Task: estimate the SOGGA result for rhombohedral Cu14Au19Pt2 (space group R-3) (pair in the far arrangement) (remark: doubtful: it includes the strain energy of another functional's geometry).
Answer: pair interaction energy (negative = attractive) 0.062 eV

Task: estimate the r2SCAN result for monoclinic ZnHgBe2Se4 (space group Cm).
Answer: volume 21.4 Å^3/atom

Task: estimate the r2SCAN result for the (11-20) trigonal CuYS2 surface (space group P3m1) (film thickness 7.7 Å).
Answer: ionization potential 4.58 eV

Task: estimate the PET-OMat-S (machine-learned potential) result for a neutral Sb interstitial in Ti6CSb2 (space group P-62m) (27-atom cell, from the pure elements).
Answer: energy of formation 0.92 eV

Q: What does PBEsol give for neutral V_Al (next to 10 Al and 2 Cu) in triclinic Al7Cu (space group P1) (32-atom cell, Al-rich growth conditions)?
A: The energy of formation is 0.81 eV.

Task: estimate the vdW-DF2 result for neutral V_Ge (6-fold site) in monoclinic PtIrGe2 (space group P21/m) (32-atom cell, chemical potentials of the pure elements) (remark: doubtful: it includes the strain energy of another functional's geometry).
Answer: energy of formation 0.91 eV

Task: estimate the LDA result for Bi substituting for Zr in ZrF4 (space group I41/amd) (1 in 8).
Answer: net μ_spin per cell 1 μ_B and highest spin moment of any atom 0.238 μ_B

Task: estimate the r2SCAN result for trigonal Al2Co8NbTa (space group P3m1).
Answer: N(E) within ~0.4 eV of EF 0.969 states/eV per atom, DOS spin polarization near EF -36.78 % and highest spin moment of any atom 1.832 μ_B